1. rhombohedral Y6IrO12 (#148), uniaxial [0001] strain of +3%: DFT (r2SCAN) average transverse strain -0.785 %
2. monoclinic Ca4SbBr5 (#12), uniaxial [010] strain of -1.5%: hybrid DFT (HSE06) maximum distance from Br to its first-shell neighbors 3.155 Å, average transverse strain 0.400 %
3. rhombohedral In5Al2As3Sb4 (#160): DFT-PBEsol cell volume per atom 30.3 Å3/atom
4. wolframite-type NiMoO4 (P2/c), -3% biaxial strain in the (001) plane: DFT-PBEsol net magnetization 0.33 Bohr magnetons per atom
5. monoclinic TaNbBi2P2 (#6): DFT-PBEsol calculated density 10.31 g/cm³, average nearest-neighbor distance 2.649 Å, a-axis length 8.285 Å, lattice parameter b 3.375 Å, unit cell dimension c 8.927 Å, cell angle beta (conventional cell) 103.4 deg
6. cubic LiZrRhSn (#216): MACE-MPA-0 (machine-learned potential) (remark: without LO-TO splitting) maximum zone-center phonon frequency (no LO-TO splitting) 419 cm^-1
7. monoclinic CoAgNi6 (#10): SevenNet-l3i5 (machine-learned potential) (remark: without LO-TO splitting) maximum zone-center phonon frequency (no LO-TO splitting) 315 cm^-1
8. orthorhombic Si2C3 (#44): r2SCAN+rVV10 near-Fermi-level density of states (DOS, window half-width ≈ 0.2 eV) 0.126 states/eV per atom